Computed values

| formula | symmetry | system | observed | method | remark | result |
|---|---|---|---|---|---|---|
| CrPt3Se8 | P2/m | sheet, 2-layer | - | DFT-LDA | - | calculated band gap Eg 0.00 eV |
| TaMoS4 | P-6m2 | substitutional arsenic impurity at the sulfur site (next to 3 Ta), 1/16 substitution | - | PBE+D3(BJ) | - | unit-cell edge length a 3.219 angstrom; unit-cell edge length c 12.11 angstrom; average nearest-neighbor distance at the 3-coordinate dopant site 2.639 angstrom; volumetric strain based on volume per atom 0.349 % |
| LiO | P-62m | neutral lithium vacancy defect (site 1 of 2), 36-atom supercell, Li-rich conditions | - | PET-OMat-S+D3(BJ) (machine-learned potential) | - | defect formation energy 3.67 eV |
| (010) SnS surface | Pnma | 6.0 Å slab | SnS (Pnma): ionisation energy 4.71 eV (single crystal, 300 K, XPS) | DFT-LDA | - | E_vac − E_VBM 5.15 eV |
| CeZrO2S2 | R3m | sheet, 1L | - | HSE | - | calculated band gap Eg 2.07 eV |
| Bi2Te3 | R-3m | sheet, 2-layer | Bi2Te3 (R-3m): ionisation energy 5.3 eV (photoemission threshold) | r2SCAN+D4 | - | E_vac − E_VBM 5.11 eV |
| (0001) ilmenite-type MgTiO3 surface | - | 9.2 Å slab | - | GGA-PBEsol | - | γ_surf 1.12 J m⁻² |
| Sc3Ta3Al2N2 | Amm2 | - | - | PET-OMAD-S (machine-learned potential) | - | cell volume per atom 15.4 Å³/atom |
| (010) GeSiN2O surface | Cm | 4.5 Å slab | - | PBE+D3 | - | conduction band minimum below the vacuum level 5.61 eV |
| Hf2CoNi2PtSi4 | Cm | - | - | r²SCAN | doubtful: it includes the strain energy of another functional's geometry | mixing energy relative to Hf2CoNi3Si4 and Hf2CoPt3Si4 in the Cm structure -16.11 meV/atom |
| ordered Al0.25In0.75Sb | P-43m | - | - | PET-OMAD-S+D3(BJ) (machine-learned potential) | - | cell volume per atom 32.0 Å³/atom |
| CoCuAl | P3m1 | (11-20) surface, 5.3 Å film | - | GGA-PBE | - | density of states N(E) averaged over approximately EF ± 0.2 eV 0.885 states/eV per atom; spin polarisation of the electronic states near the Fermi level -39.88 %; max. atomic spin moment ms 1.484 μ_B |
| 2H-WTe2 | - | sheet, 2-layer | WTe2 (1T'): band gap 0.06 eV (monolayer, film, epitaxial, approximate, spin-orbit gap, STS and ARPES) | HSE | - | calculated band gap Eg 1.43 eV |
| ordered Mg0.2Cd0.8Se | R3m | - | - | GGA-PBE | without LO-TO splitting | maximum zone-center phonon frequency (no LO-TO splitting) 287 cm⁻¹ |
| (010) monoclinic NaOH surface | - | 6.8 Å slab | - | r²SCAN | - | γ_surf 0.52 J m⁻² |
| (100) NaAlGe surface | P4/nmm | 10.5 Å slab | - | RPBE | doubtful: it includes the strain energy of another functional's geometry | γ_surf 0.47 J m⁻² |
| Ge6Te5S | - | sheet | - | GGA-PBE | - | mean nearest-neighbour distance 2.644 angstrom; thickness d from the bottommost to the topmost atom 3.124 angstrom; unit-cell edge length a 6.078 angstrom; b lattice parameter 9.422 angstrom; avg. distance from Te to its 3 NNs 2.835 angstrom; avg. distance from S to its 3 NNs 2.467 angstrom |
| TiMoC2 | R-3m | - | - | SCAN | - | density of states N(E) averaged over approximately EF ± 0.4 eV 0.333 states/eV per atom |
| YAl3N4 | C2/m | substitutional cadmium impurity at the aluminum site (6-fold site), 1/12 substitution | - | GGA-PBE | - | ΔE_sub 4.53 eV |
| tetragonal WSi2 | I4/mmm | - | - | DFT-LDA | - | density of states N(E) averaged over approximately EF ± 0.4 eV 0.126 states/eV per atom |
| (11-20) Y2ClF surface | R3m | 5.5 Å slab | - | DFT-LDA | - | calculated direct band gap 0.219 eV |
| ordered Sn1.5Ge0.5SiN4 | Pm | - | - | DFT-LDA | doubtful: it includes the strain energy of another functional's geometry | ΔEf -0.45 eV atom⁻¹ |
| Ba2TiSnO6 | Fm-3m | - | - | r²SCAN | - | calculated maximum gap around the Fermi energy 3.404 eV; calculated energy gap between occupied and unoccupied states 3.404 eV |
| ordered Mg0.5Cd0.5Te0.5S0.5 | Cm | - | - | GGA-PBE | - | calculated band gap Eg 1.41 eV |